First-principles data

According to HSE06, CaAlO(BO3) (Ccc2) has a calculated minimum direct band gap of 6.59 eV.
At the r²SCAN+rVV10 level, CaY2AlO5Cl (P4/nmm) shows a formation energy from the elements of -3.5 eV per atom.
At the r²SCAN level, Ti2AgGa4Al (P4/mmm) shows a volume of 16 Å³ per atom.
According to r²SCAN+rVV10, a (100) slab of SrPbS2 (I41/amd) has a γ_surf of 0.4 J m-2.
According to r²SCAN+U, RbBaBiF6 (P-6) has a volume of 16 Å³ per atom.
According to r²SCAN, Ca6Hf13N19 (R-3) has a volume of 12 Å³ per atom.
According to r²SCAN, ZrO(OH)2 (P21/c) has a modulus of rigidity (G) of 53 GPa and an elastic modulus of 131 GPa.
According to derived from HSE06, and from a hydrogen-like model (on r²SCAN+rVV10's band mass), and from the study of a defect (r²SCAN+rVV10, against HSE06's band edges), substitutional Zr on the Al site in ordered In0.5Al0.5N (Pmc21) has a formation energy ΔEf of the ionised Zr impurity at EF = EC of 1.32 eV.